DFT results

formula, space group, case, functional, remark, ¹⁷⁷Hf principal hyperfine coupling constant (smallest in magnitude) [MHz], ¹⁷⁷Hf A-tensor eigenvalue of intermediate magnitude [MHz], hafnium-177 hyperfine interaction tensor eigenvalue farthest from zero [MHz]
monoclinic HfO2, #14, "interstitial Cu atom neighboring a La-for-Hf substitution, charge -1, spin 1/2, about C1 symmetry, nucleus: Hf with 7 O at 2.08 to 2.25 Å and 1 Cu at 2.59 Å, 2.59 Å from the atom with the most spin", HSE06, "hardly checked against measurements for such a metal; this charge is never the stable one; the orbital term is left out, and may be large; the isotropic part lacks core polarization", 9.33, 11.8, 29.7